{"formula": "MnSbO4", "sg": "Cm", "xc": "r2SCAN+U", "spin polarization of the current [%]": 100}
{"formula": "C16H12FeN6S4", "sg": "P21/c", "xc": "r2SCAN+rVV10", "spin polarization of the current [%]": -97}
{"formula": "Cr3O(PO4)3", "sg": "P2_1/m", "xc": "r2SCAN+U", "spin polarization of the current [%]": 100}
{"formula": "Ca3CeV4O12", "sg": "Pm", "xc": "r2SCAN+U", "spin polarization of the current [%]": -37}
{"formula": "KCr3F9", "sg": "Amm2", "xc": "r2SCAN+U", "spin polarization of the current [%]": 100}
{"formula": "Rb4NaCe3S8", "sg": "R-3m", "xc": "r2SCAN+rVV10", "spin polarization of the current [%]": 100}
{"formula": "SrEuAu2Sb2", "sg": "P-3m1", "xc": "r2SCAN+rVV10", "spin polarization of the current [%]": 23}
{"formula": "Sr8NiMn2N8", "sg": "C2/m", "xc": "r²SCAN", "spin polarization of the current [%]": 100}
{"formula": "Ta4MoSe10", "sg": "R3m", "xc": "r2SCAN+rVV10", "spin polarization of the current [%]": 0.0}
{"formula": "Na3Ce3GeS8", "sg": "R-3m", "xc": "r2SCAN+rVV10", "spin polarization of the current [%]": 13}
{"formula": "CeAsSe", "sg": "Pnma", "xc": "r²SCAN", "spin polarization of the current [%]": -48}
{"formula": "Li3V2F8", "sg": "P21/c", "xc": "r2SCAN+U", "spin polarization of the current [%]": 100}